Compound & Case & Functional & Remark & Result \\
\hline
F at the Rh(111)/TiN(111) coincidence interface with Ti-terminated TiN & areal solute density 1/1.00 nm⁻², commensurate 16:13 surface cells, θ = 13.9°, ε(TiN) = -0.4%, -0.4% & r²SCAN & not checked against measurements; an idealized interface, with no sites tried inside the TiN & lowest segregation energy, referenced to a substitutional site in bulk Rh (negative values favour segregation) -2.27 eV \\
gaseous TiBr2 & name: titanium dibromide & r2SCAN-D4//ωB97X-D3(BJ) & not checked against measurements & IP_ad 7.81 eV; vertical EA 1.22 eV \\